Relaxed structures from a DFT study of these cases:
- N on O's site with added H near the interface of amorphous Al2O3 on amorphous InGa3Zn2O8
- N on O's site near the interface of amorphous Al2O3 on amorphous InGa3Zn2O8

They can include metastable forms and reference structures, such as a clean host or a free molecule. Learned potentials proposed many of the starting structures, and made any amorphous part.

A periodic cell (Al52Ga30HIn10NO157Zn20, charge +6), relaxed in r2SCAN:
271
Lattice="11 0 0 0 11 0 0 0 25.3497" pbc="T T T"
O 7.785 9.372 0.236
Ga 8.278 3.915 0.261
O 0.258 9.908 0.339
In 2.486 3.899 0.402
O 5.553 7.123 0.603
Zn 7.347 0.298 0.694
Zn 3.572 0.754 0.776
Ga 9.522 9.164 0.911
Ga 5.514 5.22 0.998
Ga 3.418 7.283 0.992
O 8.82 5.534 1.076
O 5.77 3.241 1.234
O 3.647 5.426 1.19
In 10.876 6.234 1.193
O 1.5 7.736 1.206
O 8.982 2.896 1.631
Zn 10.938 2.955 1.703
O 0.308 1.068 1.783
O 2.92 2.363 1.766
Zn 1.427 9.641 1.948
O 3.149 10.409 2.079
O 8.909 10.597 2.145
O 6.21 0.471 2.302
O 9.78 7.842 2.286
O 0.614 4.617 2.391
Ga 6.012 2.225 2.702
Zn 8.173 6.498 2.678
O 3.902 7.844 2.731
O 5.969 5.591 2.839
Ga 10.193 0.492 3.126
O 7.159 8.089 3.156
Zn 8.716 3.813 3.251
Ga 5.538 7.361 3.405
Ga 2.734 2.157 3.544
In 7.243 10.1 3.506
O 0.282 9.929 3.617
Ga 3.799 10.241 3.728
O 4.582 2.708 3.931
Zn 4.67 4.745 3.934
Ga 10.546 8.182 3.919
O 7.225 2.7 4.016
O 0.877 6.922 4.001
Ga 1.125 5.031 4.104
O 8.754 5.408 4.241
Zn 2.752 7.315 4.249
O 9.97 1.987 4.266
O 2.792 0.651 4.617
O 1.645 3.165 4.596
O 5.399 9.961 4.565
O 3.043 5.387 4.772
O 2.927 9.076 5.036
O 8.573 10.875 4.954
Ga 8.297 1.727 5.217
Zn 1.358 10.246 5.164
O 5.062 7.316 5.254
Ga 5.474 2.695 5.592
O 9.882 8.25 5.602
O 5.86 4.482 5.745
Zn 10.788 3.02 5.785
O 0.444 4.933 5.886
Ga 4.568 8.973 6.012
In 7.918 5.171 6.126
O 6.629 1.405 6.163
O 8.805 3.065 6.527
In 2.381 4.15 6.485
Zn 10.784 6.687 6.528
Zn 4.798 5.963 6.602
Zn 2.69 1.002 6.739
In 9.032 9.768 6.691
O 3.997 2.6 6.829
O 4.408 10.686 7.028
O 1.138 10.771 6.959
O 7.017 9.445 7.241
Ga 6.214 0.083 7.344
O 1.169 2.595 7.333
O 1.206 7.718 7.351
O 9.242 6.025 7.459
O 6.455 6.226 7.62
O 4.244 8.298 7.816
O 9.045 0.47 8.022
O 3.222 5.434 7.957
Ga 0.941 9.351 8.069
Zn 2.675 7.264 8.431
In 8.204 2.327 8.508
Ga 4.585 2.249 8.621
O 10.115 9.188 8.558
In 6.257 8.085 8.727
O 6.219 1.366 8.766
Ga 3.924 10.056 8.782
O 3.351 0.977 9.021
Ga 0.485 2.524 8.976
Zn 9.332 5.099 9.082
Ga 6.226 5.158 9.094
O 4.877 3.875 9.334
O 7.636 4.139 9.367
O 2.207 9.614 9.491
O 9.989 3.289 9.614
O 5.514 9.843 9.704
Ga 9.712 10.923 9.731
Ga 3.544 5.039 9.837
O 0.296 0.963 9.932
O 5.035 6.439 9.87
Ga 9.448 8.03 9.901
O 7.738 7.422 10.02
O 1.737 4.033 10.091
Zn 2.126 0.508 10.416
O 10.071 6.364 10.403
O 2.075 7.198 10.377
O 8.342 1.059 10.519
Zn 6.44 0.331 10.583
H 1.879 3.488 10.885
O 9.768 9.499 11.009
In 0.856 5.805 11.176
O 4.145 2.692 11.459
Ga 2.058 8.788 11.533
Ga 4.673 6.959 11.62
N 3.123 2.07 11.716
In 9.358 2.432 11.709
Zn 8.149 6.273 11.744
O 3.561 5.383 11.751
O 3.854 8.532 11.991
O 1.958 10.598 12.102
O 8.616 4.391 12.247
O 5.537 0.562 12.259
O 6.221 6.748 12.535
O 0.213 2.732 12.703
O 2.739 2.119 12.912
O 0.673 8.253 12.856
Ga 9.934 9.269 12.884
O 10.248 0.346 12.961
O 8.671 7.783 13.004
Ga 1.017 0.911 13.071
Zn 4.559 4.41 13.056
O 0.464 5.537 13.133
Zn 4.679 9.946 13.056
Ga 6.264 1.682 13.473
O 6.131 3.515 13.511
O 8.16 1.997 13.687
Al 7.887 3.971 13.803
Ga 6.985 7.943 13.769
Al 10.998 4.029 13.87
O 6.466 9.709 13.983
Al 0.752 6.986 14.137
O 3.461 9.148 14.64
Ga 9.382 0.664 14.7
O 9.622 9.75 14.684
O 1.754 0.713 14.845
O 9.498 4.135 14.799
O 7.466 5.468 14.771
O 4.275 5.458 14.889
O 2.225 6.619 14.988
O 5.533 1.172 15.162
O 1.091 3.951 15.244
O 5.754 7.391 15.233
Al 3.837 7.452 15.194
O 10.461 6.996 15.337
Al 2.237 10.111 15.427
Al 6.402 10.635 15.488
O 3.269 3.044 15.576
Al 2.679 4.829 15.601
Al 5.894 5.55 15.648
Al 1.554 2.272 15.746
Al 8.927 6.099 15.651
O 10.506 1.84 15.771
O 7.992 0.21 16.002
Al 9.977 8.648 16.01
O 8.32 7.815 16.106
O 0.779 9.319 16.066
Al 4.801 2.479 16.205
Al 9.653 3.312 16.471
O 5.846 3.894 16.466
O 5.716 9.532 16.645
Al 6.686 7.959 16.803
O 3.817 7.647 17.026
O 8.083 2.675 17.121
O 8.958 4.978 17.065
O 2.954 10.366 17.136
O 6.587 6.127 17.293
O 2.467 5.127 17.381
Al 7.266 4.25 17.492
Al 7.977 0.996 17.59
O 1.641 2.192 17.558
Al 4.286 9.261 17.606
O 4.385 1.751 17.753
Al 1.012 9.444 17.809
O 10.56 3.328 18.102
Al 2.752 6.737 18.12
O 10.208 8.975 18.126
Al 2.795 0.929 18.171
O 6.579 0.372 18.426
Al 1.216 4.243 18.372
O 1.443 7.871 18.371
O 9.495 0.67 18.451
Al 0.041 1.615 18.499
O 6.893 8.329 18.535
O 1.05 0.017 18.601
O 0.168 5.645 18.595
Al 9.498 4.965 18.993
Al 7.277 6.629 19.029
Al 10.751 7.317 19.066
O 7.564 4.606 19.194
O 9.022 6.734 19.157
Al 5.25 1.347 19.316
O 4.603 9.224 19.364
Al 9.536 10.152 19.405
Al 6.46 9.796 19.597
O 3.528 6.585 19.684
O 3.439 0.746 19.79
O 1.976 4.102 20.014
O 0.627 1.791 20.176
O 6.079 2.657 20.233
O 5.992 6.24 20.169
O 8.076 10.086 20.29
Al 1.091 0.046 20.54
Al 6.189 4.475 20.606
Al 4.919 7.612 20.572
O 2.154 9.627 20.62
O 5.656 0.186 20.679
O 9.885 4.579 20.689
Al 3.025 5.342 20.824
O 0.18 7.388 20.767
O 10.548 10.228 20.796
Al 3.864 10.266 20.849
O 6.285 8.665 21.194
Al 1.382 2.918 21.258
O 4.425 4.408 21.372
Al 6.673 1.536 21.639
Al 0.125 5.712 21.612
Al 1.734 8.084 21.565
O 3.708 8.241 21.785
O 1.915 6.194 21.891
Al 7.635 9.543 21.942
O 8.34 2.258 21.997
Al 8.9 4.102 22.115
O 7.245 4.769 22.061
O 1.048 0.374 22.308
O 2.74 2.347 22.267
O 0.552 3.943 22.396
Al 10.654 10.161 22.647
O 3.921 10.845 22.607
Al 4.192 3.249 22.689
O 9.133 9.016 22.743
O 7.04 0.03 22.808
O 5.664 2.307 22.903
O 9.852 5.889 22.858
Al 2.508 0.767 23.123
O 0.87 8.802 23.057
O 5.048 6.384 23.177
Al 6.596 5.726 23.415
Al 4.252 7.88 23.444
Al 9.308 7.408 23.549
Al 8.765 1.7 23.642
Al 5.407 10.795 23.608
O 9.325 3.546 23.931
O 10.052 0.509 23.957
O 7.604 7.097 23.955
O 5.481 9.073 24.032
Al 0.085 3.981 24.071
O 4.074 3.418 24.441
O 2.944 7.997 24.623
O 2.15 0.53 24.791
Al 5.745 2.577 24.807
O 6.638 4.558 24.795
Al 1.106 8.4 24.809
O 7.55 1.936 24.92
O 5.199 0.805 25.044
O 0.926 5.199 25.002
O 10.305 7.725 24.983
Al 6.637 8.161 25.036
O 0.606 2.632 25.097
Al 0.442 0.768 25.309

A periodic cell (Al52Ga30HIn10NO157Zn20, charge +5, net moment 1 μB), relaxed in r2SCAN:
271
Lattice="11 0 0 0 11 0 0 0 25.3497" pbc="T T T"
Ga 8.25 3.917 0.25
O 7.791 9.378 0.234
O 0.248 9.892 0.336
In 2.463 3.859 0.412
O 5.464 7.079 0.396
Zn 7.376 0.311 0.709
Zn 3.564 0.72 0.775
Ga 9.518 9.145 0.932
Ga 5.485 5.216 0.982
Ga 3.373 7.251 0.994
O 8.787 5.54 1.055
O 5.798 3.257 1.219
O 3.619 5.4 1.174
In 10.861 6.208 1.214
O 1.476 7.717 1.197
O 8.969 2.906 1.62
Zn 10.918 2.914 1.725
O 0.301 1.035 1.783
O 2.932 2.33 1.767
Zn 1.423 9.629 1.947
O 3.169 10.345 2.051
O 8.916 10.589 2.142
O 6.22 0.464 2.299
O 9.778 7.823 2.306
O 0.608 4.574 2.392
Ga 6.025 2.223 2.688
Zn 8.152 6.475 2.687
O 3.903 7.795 2.712
O 5.957 5.618 2.798
O 7.133 8.098 3.034
Ga 10.207 0.451 3.155
Zn 8.728 3.809 3.26
Ga 5.536 7.38 3.436
In 7.255 10.088 3.514
Ga 2.762 2.129 3.557
O 0.302 9.893 3.619
Ga 3.805 10.199 3.716
O 4.604 2.695 3.916
Ga 10.571 8.139 3.941
O 7.256 2.677 3.983
Zn 4.72 4.744 3.97
O 0.88 6.861 3.952
Ga 1.139 4.969 4.113
Zn 2.747 7.254 4.238
O 9.998 1.967 4.261
O 8.725 5.405 4.253
O 5.405 9.839 4.518
O 2.825 0.605 4.596
O 1.661 3.119 4.607
O 3.046 5.343 4.759
O 8.633 10.831 4.936
O 2.934 9.014 5.011
Ga 8.312 1.69 5.189
Zn 1.399 10.229 5.162
O 5.098 7.254 5.266
Ga 5.477 2.642 5.59
O 9.961 8.221 5.642
O 5.875 4.433 5.729
Zn 10.807 2.953 5.85
O 0.451 4.888 5.89
Ga 4.548 8.898 6.021
O 6.621 1.299 6.059
In 7.931 5.129 6.168
O 8.802 3.019 6.495
In 2.383 4.117 6.52
Zn 4.815 5.92 6.642
Zn 10.829 6.638 6.595
In 9.121 9.75 6.724
O 4.03 2.549 6.835
Zn 2.617 0.997 6.888
O 4.451 10.589 7.004
O 1.155 10.676 6.963
O 7.102 9.383 7.241
Ga 6.252 10.998 7.293
O 1.186 2.546 7.367
O 1.299 7.612 7.39
O 9.265 5.991 7.482
O 6.479 6.125 7.657
O 4.264 8.199 7.822
O 3.341 5.345 7.948
O 9.18 0.434 8.008
Ga 1.032 9.254 8.093
In 8.294 2.267 8.488
Ga 4.663 2.157 8.594
Zn 2.713 7.132 8.576
O 10.215 9.164 8.629
O 6.301 1.291 8.696
In 6.302 8.003 8.73
Ga 3.972 9.967 8.773
O 3.409 0.897 8.958
Ga 0.645 2.667 9.126
Ga 6.137 5.036 9.125
Zn 9.304 5.077 9.127
O 7.605 4.071 9.286
O 4.858 3.691 9.52
O 2.276 9.563 9.494
O 9.964 3.239 9.55
O 5.563 9.775 9.684
Ga 9.876 10.945 9.741
O 1.686 4.073 9.894
Ga 3.416 4.766 9.879
O 5.045 6.367 9.867
O 0.431 1.005 9.981
Ga 9.544 8.007 9.956
O 7.796 7.512 10.067
O 1.867 7.169 10.433
Zn 6.549 0.234 10.543
Zn 2.284 0.556 10.47
O 8.419 0.992 10.492
O 10.05 6.309 10.477
O 9.878 9.504 11.088
In 0.831 5.537 11.208
Ga 2.044 8.686 11.537
Ga 4.632 6.844 11.601
N 3.043 2.106 11.724
In 9.278 2.494 11.676
O 3.469 5.344 11.727
Zn 8.075 6.25 11.686
O 3.841 8.421 12.005
O 4.131 2.633 12.142
O 2.114 10.487 12.088
O 5.607 0.475 12.185
H 0.915 2.993 12.226
O 0.058 3.572 12.23
O 8.404 4.388 12.193
O 6.188 6.718 12.521
O 2.024 2.284 12.692
Ga 9.89 9.03 12.88
Zn 4.673 9.904 12.945
O 10.387 0.994 12.993
O 0.709 8.423 13.03
Ga 1.161 0.649 13.106
Zn 4.364 4.345 13.144
O 8.625 7.679 13.061
O 0.445 5.816 13.229
Ga 6.091 1.759 13.366
O 8.036 2.001 13.616
O 6.052 3.586 13.649
Ga 6.905 7.916 13.739
Al 7.816 3.984 13.801
Al 10.944 4.301 13.868
O 6.438 9.68 13.944
Al 0.784 7.15 14.278
O 9.69 9.908 14.506
Ga 9.353 0.829 14.606
O 9.457 4.013 14.712
O 3.449 9.124 14.668
O 7.492 5.517 14.795
O 1.832 0.691 14.874
O 4.231 5.501 14.917
O 5.489 1.19 15.111
O 1.052 3.997 15.213
O 2.199 6.674 15.157
O 5.737 7.396 15.241
Al 3.836 7.459 15.25
O 10.407 7.133 15.397
Al 6.402 10.671 15.406
O 3.241 3.084 15.549
Al 2.258 10.098 15.468
Al 5.885 5.552 15.622
Al 1.518 2.29 15.706
Al 2.647 4.872 15.652
Al 8.848 6.284 15.727
O 10.544 1.847 15.821
O 8.009 0.225 15.945
Al 9.937 8.827 15.948
O 8.275 8.005 16.087
O 0.737 9.387 16.075
Al 4.782 2.498 16.175
Al 9.675 3.348 16.428
O 5.819 3.925 16.491
O 5.708 9.6 16.599
Al 6.634 8.028 16.789
O 8.993 5.018 17.004
O 8.097 2.701 17.052
O 3.889 7.67 17.09
O 2.919 10.368 17.16
O 6.651 6.162 17.258
Al 7.292 4.269 17.446
O 2.502 5.146 17.442
Al 7.972 1.021 17.539
O 1.635 2.243 17.548
Al 4.305 9.326 17.605
O 4.371 1.753 17.727
Al 1.024 9.464 17.826
O 10.54 3.365 18.1
Al 2.779 0.964 18.179
Al 2.825 6.768 18.2
O 10.221 9.012 18.154
O 6.592 0.422 18.415
O 9.475 0.693 18.431
Al 1.222 4.254 18.381
O 1.47 7.881 18.365
Al 0.019 1.644 18.462
O 6.848 8.355 18.523
O 1.035 0.058 18.592
O 0.177 5.66 18.601
Al 9.507 4.974 18.97
Al 7.272 6.669 18.991
Al 10.759 7.338 19.042
O 9.021 6.752 19.11
O 7.6 4.583 19.151
Al 5.243 1.349 19.299
O 4.598 9.447 19.309
Al 9.515 10.183 19.395
Al 6.41 9.8 19.596
O 3.412 0.815 19.815
O 3.563 6.588 19.788
O 1.956 4.095 20.035
O 0.578 1.814 20.163
O 6.072 2.675 20.217
O 6.058 6.204 20.169
O 8.05 10.075 20.268
Al 1.064 0.075 20.52
Al 6.239 4.453 20.569
O 2.112 9.646 20.587
O 5.684 0.233 20.696
O 9.88 4.611 20.679
Al 2.999 5.318 20.845
O 0.18 7.402 20.754
Al 3.838 10.253 20.813
O 10.515 10.268 20.798
Al 5.045 7.375 21.038
O 6.284 8.677 21.227
Al 1.341 2.912 21.265
O 4.429 4.42 21.406
Al 6.682 1.551 21.605
Al 0.109 5.734 21.603
Al 1.732 8.103 21.551
O 3.67 8.341 21.822
O 1.899 6.197 21.912
Al 7.647 9.572 21.929
O 8.342 2.277 21.982
Al 8.92 4.118 22.117
O 7.251 4.763 22.057
O 1.034 0.391 22.296
O 2.704 2.361 22.283
O 0.503 3.937 22.401
Al 10.647 10.174 22.637
O 3.918 10.873 22.588
Al 4.182 3.218 22.672
O 9.132 9.026 22.74
O 7.085 0.062 22.817
O 9.827 5.907 22.844
O 5.158 6.62 22.806
O 5.649 2.267 22.894
Al 2.494 0.764 23.114
O 0.857 8.812 23.053
Al 6.595 5.764 23.369
Al 9.297 7.422 23.546
Al 4.232 8.002 23.484
Al 8.736 1.684 23.623
Al 5.415 10.877 23.576
O 9.309 3.549 23.936
O 7.585 7.125 23.942
O 10.04 0.512 23.956
Al 0.071 3.961 24.084
O 5.476 9.154 24.056
O 4.072 3.446 24.422
O 2.916 7.972 24.622
O 6.586 4.59 24.742
O 2.138 0.511 24.782
Al 5.73 2.591 24.801
Al 1.073 8.388 24.805
O 7.536 1.953 24.914
O 5.181 0.835 25.044
O 0.907 5.182 25.011
O 10.287 7.712 24.987
Al 6.63 8.197 25.027
O 0.603 2.612 25.103
Al 0.432 0.75 25.309

A periodic cell (Al52Ga30HIn10NO157Zn20, charge +6), relaxed in r2SCAN:
271
Lattice="11 0 0 0 11 0 0 0 25.3497" pbc="T T T"
Ga 8.27 3.873 0.239
O 7.757 9.366 0.243
O 0.245 9.888 0.301
In 2.467 3.893 0.447
Zn 7.292 0.28 0.651
O 5.524 7.15 0.654
Zn 3.558 0.737 0.757
Ga 9.514 9.132 0.899
Ga 5.497 5.214 1.003
Ga 3.43 7.295 0.996
O 8.855 5.462 1.112
O 5.752 3.218 1.223
O 3.636 5.434 1.206
In 10.906 6.197 1.214
O 1.498 7.715 1.204
O 9 2.838 1.593
O 0.348 1.013 1.747
Zn 10.947 2.892 1.695
O 2.934 2.327 1.774
Zn 1.456 9.643 1.878
O 3.2 10.351 2.044
O 8.941 10.547 2.144
O 6.243 0.438 2.321
O 9.805 7.807 2.288
O 0.682 4.528 2.383
Zn 8.197 6.498 2.649
Ga 6.059 2.207 2.679
O 5.983 5.554 2.84
O 3.921 7.839 2.783
Ga 10.262 0.408 3.092
Zn 8.739 3.874 3.139
O 7.185 8.048 3.147
Ga 5.57 7.318 3.43
In 7.297 10.053 3.499
Ga 2.821 2.066 3.551
O 0.347 9.852 3.558
Ga 3.87 10.056 3.676
O 4.644 2.679 3.926
O 7.32 2.715 3.935
Ga 10.625 8.102 3.904
Zn 4.724 4.722 3.989
O 0.899 6.787 3.975
Ga 1.185 4.892 4.119
O 8.81 5.41 4.208
O 10.089 1.875 4.254
Zn 2.757 7.201 4.267
O 2.926 0.535 4.586
O 1.733 3.034 4.648
O 5.457 9.783 4.558
O 3.061 5.292 4.786
O 8.643 10.792 4.964
Ga 8.372 1.673 5.078
O 2.973 8.951 5.064
Zn 1.443 10.204 5.063
O 5.164 7.156 5.3
Ga 5.519 2.631 5.578
O 10.144 8.235 5.647
Zn 10.93 2.84 5.806
O 5.927 4.408 5.78
O 6.67 1.274 5.94
O 0.505 4.792 5.91
Ga 4.602 8.799 6.022
In 7.976 5.074 6.068
O 8.856 2.984 6.428
Zn 10.913 6.581 6.537
In 2.45 4.097 6.561
Zn 2.741 0.91 6.711
In 9.264 9.748 6.71
Zn 4.912 5.888 6.764
O 4.101 2.465 6.853
O 1.208 10.662 6.865
O 4.527 10.519 7.014
Ga 6.337 10.938 7.11
O 7.259 9.378 7.293
O 1.321 2.457 7.416
O 9.275 5.976 7.365
O 1.433 7.444 7.41
O 6.553 5.981 7.845
O 4.474 8.093 7.856
Ga 1.151 9.162 7.895
O 9.439 0.437 8.022
O 3.417 5.269 8.044
In 8.425 2.224 8.346
O 6.458 1.208 8.564
Ga 4.779 2.044 8.569
O 10.37 9.114 8.552
Zn 2.848 7.141 8.684
In 6.493 7.948 8.74
Ga 4.148 9.904 8.784
Zn 9.469 5.122 9.007
O 3.638 0.792 9.168
Ga 0.808 2.652 9.151
O 2.398 9.466 9.245
Ga 6.275 4.931 9.324
O 10.111 3.244 9.411
O 7.779 3.954 9.54
O 5.021 3.525 9.577
Ga 9.945 10.897 9.748
O 5.704 9.651 9.785
Ga 3.605 4.657 9.942
Ga 9.806 7.96 9.919
O 1.859 3.922 10.038
O 8.056 7.396 9.973
O 5.035 6.111 10.116
O 10.466 6.278 10.224
Zn 6.791 0.134 10.348
O 0.549 1.018 10.295
O 8.547 1.075 10.447
Zn 2.373 0.108 10.455
O 2.298 7.141 10.659
O 9.977 9.493 11.011
In 1.103 5.513 11.225
In 8.806 3.013 11.289
H 5.194 1.461 11.588
Zn 8.038 6.576 11.765
O 5.954 0.955 11.928
N 2.873 1.854 11.862
O 3.468 4.995 11.907
Ga 4.592 6.523 11.908
Ga 2.221 8.431 12.014
O 2.9 10.122 11.995
Ga 0.299 1.456 12.149
O 3.94 2.412 12.082
O 8.319 4.731 12.277
O 10.678 3.166 12.373
O 6.243 6.99 12.46
O 1.99 2.092 12.735
Ga 9.935 9.388 12.949
O 10.23 0.344 12.986
O 3.682 7.7 13.005
O 8.579 8.041 13.032
O 0.331 5.705 13.119
O 0.652 8.428 13.083
Zn 4.35 9.84 13.233
Ga 6.352 1.818 13.525
O 6.024 3.624 13.549
Zn 4.123 4.035 13.525
O 8.165 2.163 13.651
Al 7.744 4.166 13.849
Al 10.805 4.199 13.818
Ga 6.86 8.154 13.76
O 6.202 9.927 13.884
Al 0.602 7.064 14.23
Ga 9.324 0.789 14.684
O 9.508 9.895 14.738
O 9.364 4.27 14.8
O 7.347 5.617 14.833
O 4.165 5.626 14.934
O 3.344 9.3 14.851
O 1.86 0.853 15.026
Al 3.71 7.522 14.974
O 5.414 1.304 15.076
O 0.99 4.015 15.127
O 2.051 6.691 15.083
O 5.701 7.555 15.203
O 3.268 3.257 15.335
O 10.312 7.113 15.402
Al 2.079 10.256 15.504
Al 6.24 10.763 15.47
Al 2.534 4.982 15.597
O 10.408 1.973 15.733
Al 1.368 2.337 15.689
Al 5.77 5.714 15.684
Al 8.774 6.268 15.732
O 7.837 0.362 15.936
Al 9.88 8.796 16.075
O 0.641 9.432 16.12
Al 4.701 2.612 16.152
O 8.213 7.985 16.161
Al 9.537 3.43 16.461
O 5.733 4.022 16.476
O 5.612 9.664 16.654
Al 6.566 8.089 16.811
O 3.78 7.668 16.978
O 7.972 2.781 17.096
O 8.857 5.082 17.081
O 6.5 6.249 17.307
O 2.791 10.373 17.266
O 2.374 5.162 17.374
O 1.549 2.355 17.537
Al 7.161 4.356 17.493
Al 7.873 1.096 17.554
Al 4.163 9.288 17.567
O 4.269 1.844 17.67
Al 0.986 9.532 17.849
Al 2.678 1.031 18.125
O 10.433 3.404 18.098
Al 2.69 6.795 18.065
O 10.143 9.052 18.161
O 6.483 0.482 18.402
O 9.386 0.749 18.421
Al 1.137 4.281 18.367
O 1.376 7.924 18.358
Al 10.925 1.709 18.518
O 6.8 8.43 18.545
O 0.928 0.137 18.61
O 0.093 5.698 18.598
Al 9.416 5.039 18.993
Al 7.202 6.732 19.036
Al 10.691 7.382 19.058
O 7.475 4.694 19.195
O 8.95 6.813 19.163
Al 5.154 1.456 19.267
O 4.514 9.3 19.345
Al 9.458 10.234 19.396
O 3.463 6.636 19.638
Al 6.37 9.897 19.581
O 3.358 0.873 19.743
O 1.925 4.148 19.998
O 0.525 1.873 20.195
O 5.997 2.741 20.21
O 5.927 6.332 20.19
O 7.992 10.172 20.275
Al 1.004 0.121 20.537
Al 4.828 7.705 20.514
O 5.564 0.283 20.641
Al 6.124 4.558 20.605
O 2.099 9.708 20.6
O 9.82 4.629 20.677
Al 2.967 5.404 20.793
O 0.12 7.449 20.76
O 10.466 10.296 20.797
Al 3.798 10.396 20.782
O 6.187 8.76 21.185
Al 1.342 2.979 21.251
O 4.362 4.482 21.379
Al 1.688 8.127 21.542
Al 6.603 1.602 21.607
Al 0.063 5.76 21.595
O 3.623 8.211 21.78
O 1.845 6.227 21.867
Al 7.576 9.586 21.915
O 8.28 2.299 21.975
Al 8.855 4.149 22.112
O 7.191 4.809 22.064
O 0.996 0.413 22.31
O 2.695 2.393 22.265
O 0.497 3.986 22.386
Al 10.601 10.179 22.639
O 3.875 10.876 22.568
Al 4.139 3.314 22.694
O 9.067 9.036 22.729
O 6.98 0.074 22.777
O 9.785 5.919 22.839
O 5.613 2.364 22.891
O 0.822 8.823 23.043
Al 2.47 0.801 23.104
O 4.997 6.375 23.284
Al 6.56 5.739 23.438
Al 4.2 7.882 23.426
Al 9.257 7.431 23.546
Al 8.72 1.706 23.604
Al 5.357 10.797 23.572
O 10.001 0.51 23.944
O 9.303 3.55 23.915
O 7.564 7.109 23.979
O 5.435 9.082 24.019
Al 0.071 3.966 24.066
O 4.036 3.427 24.457
O 2.914 8.015 24.626
O 2.14 0.519 24.771
Al 5.707 2.581 24.792
O 6.63 4.573 24.818
Al 1.079 8.386 24.788
O 7.518 1.945 24.899
O 5.188 0.797 25.025
O 0.912 5.18 25.005
O 10.275 7.707 24.981
Al 6.583 8.175 25.038
O 0.593 2.61 25.076
Al 0.426 0.749 25.27
